{"compound": "ordered Cs0.5K0.5TlSe2", "space_group": "I4", "method": "DFT (r2SCAN)", "CBM effective mass [m_0]": 0.38}
{"compound": "Pt3Se4", "space_group": "R-3m", "method": "vdW-DF-cx", "remark": "doubtful: it includes the strain energy of another functional's geometry", "formation energy [eV/atom]": -0.23}
{"compound": "AgRbSiCl6", "space_group": "P312", "system": "at 2 GPa", "method": "DFT (r2SCAN)", "strong-absorption onset (α = 10 μm⁻¹) [eV]": 5.501, "R(589 nm) [%]": 8.248, "n(589 nm)": 1.806, "extinction coefficient k at 589 nm": 0.000, "n(193 nm)": 2.180, "extinction coefficient k at 193 nm": 0.343}
{"compound": "VLiTe2", "space_group": "P-6m2", "method": "DFT (r2SCAN)", "formation energy [eV/atom]": -0.49}
{"compound": "ordered Rb2K4Sb0.5As0.5Bi", "space_group": "Imm2", "system": "at 4 GPa", "method": "DFT (PBEsol)", "mass density [g/cm3]": 3.819, "mean distance to the closest neighbouring atom [Å]": 3.255, "d_min(As–first shell) [Å]": 3.195, "d_max from As to its first coordination shell [Å]": 3.245, "volume strain εV [%]": -21.85}
{"compound": "NiRuMoW", "space_group": "Pmm2", "system": "-0.8% uniaxial strain along [010]", "method": "AM05", "cell volume per atom [Å³ per atom]": 13.6}
{"compound": "LaYSbBi", "space_group": "R3m", "system": "+2% uniaxial strain along [11-20]", "method": "PET-MAD-S 1.6 (machine-learned potential)", "total energy per atom referenced to zero strain [meV atom⁻¹]": 2.037, "applied uniaxial stress (σ > 0 for tension) [GPa]": 1.025}
{"compound": "Ta2In4O11", "space_group": "P-1", "method": "DFT (r2SCAN)", "mass density [g/cm3]": 7.754, "mean distance to the closest neighbouring atom [Å]": 2.019, "unit-cell parameter a [Å]": 6.160, "b-axis length [Å]": 7.419, "cell parameter along the c axis [Å]": 9.449, "average first-shell bond length around the In site [Å]": 2.268}
{"compound": "zinc blende cadmium sulfide", "system": "+1% uniaxial strain along [110]", "method": "mTASK", "CBM effective mass [m_0]": 0.22, "lab value": "unstrained CdS (P63mc): electron mass = 0.21 m_e (average weighted mass)"}
{"compound": "MgSnF6", "space_group": "Fm-3m", "system": "on the lattice of MgTiF6", "method": "HSE06+BSE", "EB of the lowest-lying direct exciton [eV]": 2.579, "energy of the first bright exciton [eV]": 6.173, "n(589 nm) with excitonic effects": 1.430}
{"compound": "NbV2Si", "space_group": "Ama2", "method": "hybrid DFT (HSE06)", "calculated E_gap [eV]": 0.00}
{"compound": "CdZn2Se3", "space_group": "Cmc21", "system": "on the lattice of Zn2CdS3", "method": "DFT (r2SCAN)", "calculated Eg^dir [eV]": 2.104}